Simulation summary

Crystal; Symmetry; Case; Functional; ²⁷Al nuclear quadrupole coupling constant (NQCC) [MHz]; Electric field gradient asymmetry parameter; net unpaired spin inside the atomic Voronoi polyhedron [electrons]; Nd↑ − Nd↓ in the atom's PAW sphere [electrons]
wurtzite AlN; P63mc; Pt on Al's site, charge 0, spin 3/2, about C3v symmetry, nucleus: Al with 4 N at 1.88 to 1.89 Å, 3.14 Å from the atom with the most spin, mean of 3 alike; HSE06 hybrid DFT; 2.38; 0.20; 0.008; 0.003